crystal; symmetry; case; theory; remark; result; experiment
In4Al2P5As; Pm; -; HSE06@PBE; -; calculated band gap 1.8 eV; -
SnO2 (tin(IV) oxide); I4/m; (100) face, 10.7 Å thick; MACE-MPA-0 (machine-learned potential); -; surface formation energy 0.8 J/m2; -
Sr4Hf3NbO12; P-1; -; PBEsol; -; average volume per atom 13 A^3/atom; -
HfZrS4; Cmmm; -; PBE; -; average volume per atom 23 A^3/atom; -
Sc3BiO4S2; Amm2; -; PBEsol; -; "calculated density 5.324 g/cc; mean NN distance 2.266 Å; lattice parameter along the a axis 5.112 Å; cell length b 5.111 Å; length of lattice vector c 11.27 Å; average distance between Bi and its 4 nearest neighbours 2.276 Å"; -
Mn2P2S3Te3; Cm; -; rev-vdW-DF2; -; average volume per atom 24 A^3/atom; -
ScSb3Se2Te4; -; neutral vacant antimony site (VSb) (site 3 of 3) in a sheet, relative to the pure elements, supercell of 20 atoms; PET-OMat-S (machine-learned potential); doubtful: the cell, or its vacuum, may be too small for this result; ΔE_f 1.2 eV; -
MnNbBr6; P-31m; -; r²SCAN+rVV10; -; largest local spin magnetic moment μ_spin 4.393 μ_B; -
RbGaF4; I-4m2; -; HSE06@PBE; -; calculated direct band gap 7.635 eV; -
Ga4AlAs5; R3m; neutral As vacancy (site 4 of 5), 40-atom cell, from the pure elements; r²SCAN+D3(BJ); doubtful: it includes the strain energy of another functional's geometry; ΔE_f 4.3 eV; -
ZnSiN2 (zinc silicon nitride); R3m; (11-20) face, 7.6 Å thick; PBE; -; electron affinity (EA) 4.3 eV; -
chalcopyrite InGaP2; I-42d; -; PBEsol; -; average volume per atom 23 A^3/atom; -
LaSi2TaO8 (100) surface; I-4m2; 10.3 Å thick; PBE; -; ionization potential (IP) 7.0 eV; -
AlBN2 (11-20) surface; P3m1; 8.6 Å thick; LDA; -; ionization potential (IP) 5.4 eV; -
TiW4 (010) surface; Fmmm; 4.5 Å thick; PBEsol; -; surface formation energy 3.3 J/m2; -
HfC (hafnium(IV) carbide); -; (001) slab, ≈12 Å thick, Hf → Zr substitution at the outermost Hf sites; PBE; -; density of states within about 0.2 eV of the Fermi energy 0.152 states/eV per atom; -
monoclinic Cr3Te4; -; -; PBE; -; magnetization M 1.4 μB/atom; saturation moment per atom = 0.986 μB (monoclinic)
HfRhGe; P-62m; -; r2SCAN; -; average volume per atom 16 A^3/atom; -
TiIrO4 (100) surface; Cmmm; 12.7 Å thick; PBE; doubtful: it includes the strain energy of another functional's geometry; surface formation energy 1.3 J/m2; -
Te5Se (100) surface; C2; 5.9 Å thick; PBEsol; -; ionization potential (IP) 5.3 eV; -
trigonal tellurium (0001) surface; P3_121; 4.0 Å thick; PBE; -; work function φ 4.1 eV; Te (hexagonal, P3121): work function = 4.95 eV
Al5P2As3; I-4m2; (100) surface, 4.0 Å film; r²SCAN+rVV10; doubtful: it includes the strain energy of another functional's geometry; surface formation energy 0.8 J/m2; -
Cd4HgS5; Cm; neutral vacant sulfur site (VS) (site 3 of 5), relative to the pure elements, supercell of 30 atoms; PBE; -; ΔE_f 1.9 eV; -
FeNiAs4; R-3m; phosphorus atom occupying an arsenic lattice site (PAs) (4-fold site), sublattice concentration 1/16; MS2; doubtful: it includes the strain energy of another functional's geometry; energy of substitution 0.3 eV; -